{"formula": "Co4PtNiAl2", "sg": "Cmmm", "xc": "PBEsol", "formation energy from the elements [eV per atom]": -0.29}
{"formula": "orthorhombic In2Al3As3P2", "sg": "No. 44", "xc": "PBEsol", "formation energy from the elements [eV per atom]": -0.35}
{"formula": "tetragonal Fe2C", "sg": "No. 140", "xc": "PBEsol", "magnetic moment [μB per atom]": 1.06, "lab value": "Fe2C (ε): saturation moment per atom 1.15 μB"}
{"formula": "orthorhombic MgIr2Al2", "sg": "No. 59", "xc": "PBEsol", "θ_D^el [K]": 320.7}